Sc4AuGa3 [P4/mmm], (110) slab, 9.4 Å thick layer by DFT-HSE06 → density of states within about 0.2 eV of the Fermi level 0.547 states/eV per atom
SrSnZnSb2 [Cmc2_1] by DFT-r2SCAN → volume 29.9 Å³ per atom
Ni2Fe2CoPd2 [Pm] by DFT (LDA) → net moment 1.30 μB per atom
ScAlGe [C2/m], (100) slab, 4.1 Å thick layer by PET-OMAD-S (machine-learned potential) → surface energy 1.13 J/m²
Mg3MnN3 [P3] by DFT-PBEsol → largest spin moment on one atom 1.489 μB
ordered W0.4Mo0.6S1.2Se0.8 [Cm], freestanding sheet, 1-layer slab by optB88-vdW → calculated band gap 1.61 eV
Sc4SbTe3 [I4/mmm], (100) surface, 11.6 Å film by SevenNet-l3i5 (machine-learned potential) → surface energy 0.24 J/m²
NbV4Mn5 [P4/mmm] by DFT-PBEsol → energy of formation -0.26 eV per atom
Ga3Al4N7 [R3m], P_N center (site 7 of 7), with 14.3% phosphorus by DFT-HSE06 → calculated gap between filled and empty levels 0.000 eV
ordered Cs0.5Li0.5I [Immm] by DFT-HSE06 → calculated widest gap near the Fermi level 4.724 eV, calculated gap between filled and empty levels 4.724 eV
Nb2WCN2 [P-6m2], (11-20) slab, 7.3 Å thick layer by DFT-r2SCAN → calculated band gap 0.00 eV
Fe2Al3Si [Fd-3m], Ga_Si center, substituted fraction x = 1/4 by HSEsol → density of states within about 0.4 eV of the Fermi level 0.307 states/eV per atom
La3Pt2NiZnSn2 [Amm2] by DFT-r2SCAN → energy of formation -0.93 eV per atom
ordered ScAs0.5Sb0.5 [P4/mmm] by DFT (LDA) → density of states within about 0.4 eV of the Fermi level 0.174 states/eV per atom
MgMoO4 [Cmcm], neutral Mo vacancy, 36-atom cell, from the pure elements by r²SCAN-L (remark: doubtful: it includes the strain energy of another functional's geometry) → defect formation energy 11.96 eV
Ta2TiC3 [Pmmm], neutral Ta-on-Ti antisite, 48-atom cell, from the pure elements by PET-MAD-S 1.6 (machine-learned potential) → defect formation energy 0.84 eV